Lu₂Si₂O₇ (lutetium disilicate) [Fd-3m], -0.5% [110] uniaxial strain
functional: MACE-MPA-0 (machine-learned potential)
energy relative to the unstrained cell: 0.223 meV/atom
uniaxial stress, positive in tension: -1.456 GPa

FeCoPt [C2/m], +3% biaxial strain in (100), no Poisson relaxation
functional: PBEsol
remark: doubtful
energy relative to the unstrained cell: 33.33 meV/atom

Ti₃W₃Al₂C₄ [P-3m1], -2.25% biaxial strain in (10-10), no Poisson relaxation
functional: PET-MAD-S 1.6 (machine-learned potential)
energy relative to the unstrained cell: 18.52 meV/atom
mean in-plane stress, positive in tension: -11.20 GPa

ordered ZnGa₀.₅Al₁.₅O₄ [Cm], +1.5% biaxial strain in (001), no Poisson relaxation
functional: MACE-MPA-0+D3(BJ) (machine-learned potential)
energy relative to the unstrained cell: 5.766 meV/atom
mean in-plane stress, positive in tension: 5.838 GPa

TiGe₂O₆ [C2], -3% (010) biaxial strain
functional: r2SCAN
energy relative to the unstrained cell: 6.569 meV/atom
mean in-plane stress, positive in tension: -2.110 GPa

GeTiO₄ [P-42₁m], -1.6% (001) biaxial strain
functional: PET-OMAD-S (machine-learned potential)
energy relative to the unstrained cell: 5.451 meV/atom
mean in-plane stress, positive in tension: -5.684 GPa

WMo3SeTe7 [Pm], +1.6% biaxial strain in the (001) plane
functional: rev-vdW-DF2
remark: doubtful
energy relative to the unstrained cell: 5.288 meV/atom

ordered ZrW₀.₅Mo₀.₅S₄ [P3m1], -0.75% [1-100] uniaxial strain
functional: GFN1-xTB (tight binding)
remark: doubtful: it relaxed to a cell whose proportions differ from the given one's by over 8%
energy relative to the unstrained cell: 0.371 meV/atom
uniaxial stress, positive in tension: -0.869 GPa

B3 zinc monoxide, +2% (111) biaxial strain
functional: PBE
energy relative to the unstrained cell: 5.977 meV/atom
mean in-plane stress, positive in tension: 4.566 GPa

Mg₂GaVP₄ [I-4], -1% (100) biaxial strain
functional: r2SCAN+D3(BJ)-ATM
energy relative to the unstrained cell: 1.000 meV/atom
mean in-plane stress, positive in tension: -0.734 GPa

orthorhombic tridymite (silicon(IV) oxide) [C222₁], uniaxial strain ∥ [100]: +2.4%, transverse dimensions constant
functional: Tersoff (force field)
energy relative to the unstrained cell: 2.511 meV/atom
uniaxial stress, positive in tension: 2.136 GPa

SnGe [Imm2], +0.5% biaxial strain in the (001) plane
functional: PET-OMAD-S (machine-learned potential)
energy relative to the unstrained cell: 0.316 meV/atom
mean in-plane stress, positive in tension: 0.352 GPa

MgGeN2 [P3m1], +2.25% shear strain between [1-100] and [0001]
functional: PBEsol
energy relative to the unstrained cell: 1.040 meV/atom
shear stress: 1.238 GPa

YScSi₂O₇ [C2], uniaxial strain ∥ [100]: +2%, transverse dimensions constant
functional: PBE+D3(BJ)-ATM
energy relative to the unstrained cell: 4.365 meV/atom
uniaxial stress, positive in tension: 5.633 GPa

ordered Ta₀.₅Nb₀.₅Cr₂ [F-43m], -1% (001) biaxial strain
functional: SevenNet-l3i5 (machine-learned potential)
energy relative to the unstrained cell: 1.966 meV/atom
mean in-plane stress, positive in tension: -2.274 GPa

InAlO3 [Cm], -1% biaxial strain in the (010) plane
functional: PBE
energy relative to the unstrained cell: 2.371 meV/atom
mean in-plane stress, positive in tension: -3.011 GPa